{"formula": "ζ′-Au5Sn", "case": "+4.5% shear strain between [0001] and [1-100]", "xc": "revTPSS", "remark": "doubtful", "energy relative to the unstrained cell [meV/atom]": 4.385}